First-principles data

Crystal & Case & Method & Remark & Effective number of nearest neighbors around Sr & max. Sr displacement from ideal site [Å] & ⟨Ti–X⟩ bond length [Å] & Shortest Ti–ligand distance [Å] & Effective number of nearest neighbors around Ti & max. Ti displacement from ideal site [Å] \\
\hline
perovskite cell of 8 SrTiO3 units with co-substitution of 2 Sr by Ba and 2 Ti by Hf & single SQS, unstressed, space group Cc (No. 9) & r2SCAN+rVV10 & not checked against measurements & 10.7 & 0.16 & 1.948 & 1.842 & 5.5 & 0.16 \\